{"compound": "amorphous InGaZnO4 generated with a cooling rate of 3 K/ps", "system": "O atom (bonded to 2 Ga and 1 Zn; 3.40 Å from the defect) at interstitial H (charge +1; as a hydroxyl; nearest metals Zn at 2.6 Å, Ga at 2.6 Å, Zn at 2.7 Å, In at 2.8 Å and In at 3.2 Å)", "method": "r²SCAN", "remark": "not checked against measurements; a learned potential made the glass; includes a lasting rearrangement of the glass; without the cell's charged background, about 0.2 eV higher per unit of positive charge; with the core hole its sign may differ", "initial-state contribution to the O 1s binding energy shift from the average over O atoms in the defect-free film [eV]": 0.38, "O 1s BE shift (initial state only, same atom, defective minus pristine) [eV]": 0.24}